| formula | symmetry | case | functional | remark | result |
|---|---|---|---|---|---|
| MnFeSi<sub>4</sub> | P4/mmm, tetragonal | Pb<sub>Si</sub> (next to 4 Mn and 1 Si), on 1 of 36 sublattice sites | r2SCAN | doubtful | total spin magnetic moment of the cell 9.292 μB |
| MnP<sub>4</sub> | Cc, monoclinic | Sn<sub>P</sub> (site 8 of 8), on 1 of 32 sublattice sites | r²SCAN+rVV10 | - | total spin magnetic moment of the cell 0.968 μB; largest on-site spin moment 1.410 μB |
| orthorhombic MgSiN<sub>2</sub> | Pna2<sub>1</sub>, orthorhombic | Se<sub>N</sub> (site 2 of 2), x_Se = 3.12% | WC | - | total spin magnetic moment of the cell 1 μB; largest on-site spin moment 0.318 μB |
| chalcopyrite-type CuPN<sub>2</sub> | - | Cr<sub>P</sub>, on 1 of 8 sublattice sites | BLYP | - | total spin magnetic moment of the cell 1 μB; largest on-site spin moment 1.116 μB |
| In<sub>3</sub>Ga<sub>5</sub>TeSe<sub>7</sub> | P3m1, trigonal | Hg<sub>Ga</sub> (site 3 of 5), on 1 of 15 sublattice sites | r²SCAN+rVV10 | doubtful | total spin magnetic moment of the cell 0.000 μB; largest on-site spin moment 0.000 μB |
| Ba2HgS3 | Pnma | P substituting for S (site 3 of 3), 4.17% P | LDA | - | total spin magnetic moment of the cell 1 μB; largest on-site spin moment 0.533 μB |
| Cd7ZnSe5Te3 | Pm | P substituting for Se (site 2 of 5), 1 in 10 | r2SCAN | doubtful: the moment doesn't fit the electron count, so bands are partly filled on this k-mesh | total spin magnetic moment of the cell 0.552 μB; largest on-site spin moment 0.157 μB |
| ordered Ge<sub>1.5</sub>Si<sub>1.5</sub>N<sub>4</sub> | P-6, hexagonal | neutral F<sub>i</sub>, 28 atoms per supercell | r2SCAN | doubtful: a missing or small moment may come from starting with too little spin, or none | total spin magnetic moment of the cell 0.002 μB; largest on-site spin moment 0.001 μB |
| InGa<sub>5</sub>P<sub>3</sub>As<sub>3</sub> | P3m1, trigonal | Pb<sub>In</sub>, on 1 of 4 sublattice sites | BEEF-vdW | doubtful | total spin magnetic moment of the cell 0.334 μB; largest on-site spin moment 0.036 μB |
| W<sub>3</sub>MoS<sub>2</sub>Se<sub>4</sub>Te<sub>2</sub> | P3m1, trigonal | Br<sub>Se</sub> (site 3 of 4), on 1 of 12 sublattice sites | rev-vdW-DF2 | doubtful | total spin magnetic moment of the cell 0.213 μB; largest on-site spin moment 0.036 μB |
| CsLiMnTe<sub>2</sub> | I-4m2, tetragonal | neutral Li<sub>i</sub>, 45 atoms per supercell | AM05 | not the ground state | total spin magnetic moment of the cell 44 μB; largest on-site spin moment 4.550 μB |
| MgCd5S2Se4 | R3 | P substituting for Se (next to 3 Cd and 1 Mg), 1 in 8 | PBEsol | doubtful | total spin magnetic moment of the cell 0.481 μB; largest on-site spin moment 0.147 μB |
| Rb<sub>2</sub>NaAsF<sub>6</sub> | Fm-3m, cubic | neutral V<sub>Na</sub>, 40 atoms per supercell | PBEsol | - | total spin magnetic moment of the cell 1 μB; largest on-site spin moment 0.070 μB |
| Cr<sub>2</sub>Ag<sub>2</sub>SbS<sub>6</sub> | C2/m, monoclinic | vanadium-on-Cr substitution, on 1 of 6 sublattice sites | r²SCAN+rVV10 | - | total spin magnetic moment of the cell 14 μB; largest on-site spin moment 2.762 μB |
| WMoS<sub>2</sub>Se<sub>2</sub> | Pmm2, orthorhombic | neutral Mo<sub>Se</sub> (next to 2 Mo and 1 W), 24 atoms per supercell | BEEF-vdW | - | total spin magnetic moment of the cell 2.001 μB; largest on-site spin moment 1.675 μB |
| MgO2 | Pa-3 | B substituting for O, 1 in 32 | HSE06 | - | total spin magnetic moment of the cell 1 μB |